rock-salt BaSe (Fm-3m)
functional: DFT-PBEsol
G_VRH: 22.80 GPa
aggregate Young's modulus Y (VRH): 57.56 GPa
elastic constant C11: 93.54 GPa
elastic constant C12: 13.78 GPa
elastic constant C44: 15.40 GPa